{"formula": "Zr2FeAl3", "sg": "R-3m", "case": "substitutional Ta impurity at the Zr site, 1 in 8", "xc": "DFT-HSE06", "remark": "doubtful: it includes the strain energy of another functional's geometry", "substitution energy [eV]": 0.35}